DFT results

CaSO₄(010) [Cmcm]/BaS(100) [Fm3̄m] heterojunction / r²SCAN+rVV10 with HSE06 band edges / valence offset (film less substrate): -3.36 eV / conduction offset (film less substrate): 1.79 eV
BP(111)B [F4̄3m]/SiC(111)A [F4̄3m] heterojunction, coincidence cell 4 / r²SCAN+rVV10 (remark: not checked against measurements) / valence offset (film less substrate): 1.17 eV / conduction offset (film less substrate): 0.86 eV
Ga₄GeO₈(201̄) [C2/m]/MgB₄(100) [Pnma] heterojunction / r²SCAN+rVV10 with HSE06 band edges / valence offset (film less substrate): -5.82 eV / conduction offset (film less substrate): -2.25 eV
CdSnP₂(100) [I4̄2d]/MgGeAs₂(100) [I4̄2d] heterojunction, coincidence cell 2 / r²SCAN+rVV10 with HSE06 band edges (remark: not checked against measurements) / valence offset (film less substrate): -0.05 eV / conduction offset (film less substrate): -0.36 eV
CaF₂(110) [Fm3̄m]/CsBr(110) [Pm3̄m] heterojunction / r²SCAN+rVV10 with HSE06 band edges / valence offset (film less substrate): -2.52 eV / conduction offset (film less substrate): 1.41 eV
CdTe(110) [F4̄3m]/HgCdTe₂(112) [P4̄m2] [zincblende (110)] heterojunction, coincidence cell 3 / HSE06 hybrid DFT (remark: not checked against measurements) / valence offset (film less substrate): -0.20 eV / conduction offset (film less substrate): 0.65 eV
I-42d ZnSnP2(101) on I-42d CdSnP2(101), fit 3 / r²SCAN+rVV10 with dielectric-dependent hybrid r²SCAN band edges (remark: not checked against measurements) / valence offset (film less substrate): 0.06 eV / conduction offset (film less substrate): 0.55 eV
ZnSnP₂(100) [I4̄2d]/GaAs(100) [F4̄3m] heterojunction, coincidence cell 2 / HSE06 hybrid DFT (remark: not checked against measurements) / valence offset (film less substrate): -0.29 eV / conduction offset (film less substrate): 0.09 eV; vs measured: the interface of GaAs with ZnSnP2: valence band offset 0.13 eV (GaAs's edge is the higher, staggered gaps), conduction band offset 0.03 eV (GaAs's edge is the higher, staggered gaps)